Calculations on monoclinic ordered Mo0.25W0.75 [P2/m] with HSE03+SOC yield a density of states within about 0.2 eV of the Fermi level of 0.360 states/eV per atom and a mean Fermi velocity of 7.833 10⁵ m/s.

Calculations on tetragonal RhCu2In [P4/mmm] with HSE yield a density of states within about 0.2 eV of the Fermi level of 0.187 states/eV per atom, a mean Fermi velocity of 7.944 10⁵ m/s, a shear modulus (Hill average) of 62.35 GPa, a Young's modulus (Hill average) of 163.6 GPa, an elastic constant C11 of 206.5 GPa and an elastic constant C12 of 146.3 GPa.

Calculations on tetragonal Hf2AgIn [P4/mmm] with r2SCAN-L yield a density of states within about 0.2 eV of the Fermi level of 0.778 states/eV per atom and a mean Fermi velocity of 3.858 10⁵ m/s.

Calculations on cubic Hf3TaO [Pm-3m] with r²SCAN yield a density of states within about 0.2 eV of the Fermi level of 0.434 states/eV per atom.